Ta2Pt2SSe7 (space group Pm) by PBE+D3(BJ) → near-Fermi-level density of states (DOS, window half-width ≈ 0.4 eV) 0.361 states/eV per atom
rhombohedral MgAl (10-10) surface (space group No. 166), 14.0 Å slab by PBEsol → workfunction 3.78 eV
trigonal Zr3Ta3Al2C4 (space group No. 164), neutral V_{Ta} (6-fold site), 36-atom supercell, elemental reference states by PET-OMAD-S (machine-learned potential) → defect formation enthalpy ΔH_f 6.90 eV
trigonal Hf3CN2 (10-10) surface (space group No. 164), 11.2 Å slab by PBE → mean NN distance 2.176 Å, z_max − z_min of the slab's atomic positions 9.927 Å, shortest nearest-neighbor distance 2.019 Å
monoclinic HgAlInSe4 (space group No. 5) by PBEsol → average volume per atom 27.1 Å^3/atom
trigonal ordered Cd0.5Hg0.5Se0.5Te0.5 (space group No. 156), neutral V_{Hg}, 36 atoms per supercell by r2SCAN → average outward relaxation of the first-neighbor shell around the defect -0.147 Å, maximum host-atom displacement 0.294 Å
monoclinic ordered Mg0.5Cd0.5Te0.25Se0.75 (space group No. 5) by PET-OMat-S (machine-learned potential) → average volume per atom 30.0 Å^3/atom
orthorhombic ordered W0.5Mo0.5 (100) surface (space group No. 65), 6.3 Å slab by EAM (force field) → surface energy σ 2.77 J/m²